DFT results

We ran r²SCAN+U on V2Si2O7 (P-1) and found that its maximum spin moment within an atomic sphere is 1.55 μ_B.